Calculated properties

K$_{2}$RuSn$_{4}$ (space group I4/mcm, No. 140) | DFT-r2SCAN (remark: the magnetic order is undecided) | largest atomic moment 0.22 μB | magnetisation 0.02 T | size of the spin polarisation at Fermi level 60 % | lead of parallel spins over the best other order 0.2 meV per magnetic atom